Computed values

## 4H SiC(11-20) on Cmcm InPO4(011)
r²SCAN+rVV10 results
work per unit area to separate the interface into two free surfaces: 1.74 J m-2
closest atomic contact across the interface: 1.68 angstrom
interface dipole barrier: -0.60 eV

## F-43m InAs(110) on F-43m CdSe(110)
HSE06 results
remark: this method missed its lab check
ΔEc (InAs relative to CdSe): -0.25 eV

## VB(010)/Rb2CaH4(001) stack
r²SCAN+rVV10 results
closest atomic contact across the interface: 1.88 angstrom
interface dipole barrier: 3.18 eV

## NiAl(110) on Sr-ended SrHfO3(010) (orthorhombic perovskite structure)
r²SCAN+rVV10 results
interlayer distance at the interface: 2.68 angstrom

## PbZrO3(001)/MgAl2O4(100) stack
r²SCAN+rVV10 results
closest atomic contact across the interface: 1.89 angstrom

## TaN(110)/1L-PdS2 contact
r²SCAN+rVV10 results
remark: the sheet didn't stay whole
unrelaxed separation energy per unit area: 3.309 J m-2
equilibrium interlayer distance deq: 2.277 angstrom
contact work function: 4.355 eV
ΔE_vac on adding the sheet: 0.831 eV

## Bi(01-12)/1L-arsenene contact
r²SCAN+rVV10 with HSE06 band edges results
remark: this method failed a lab check: a barrier's change between two contacts, against spectra
n-type Schottky barrier height: 0.707 eV
p-type Schottky barrier height: 1.397 eV

## P21/c MoO2(10-1) on F-43m ZnS(110)
r²SCAN+rVV10 results
closest atomic contact across the interface: 2.39 angstrom
interface dipole barrier: -0.01 eV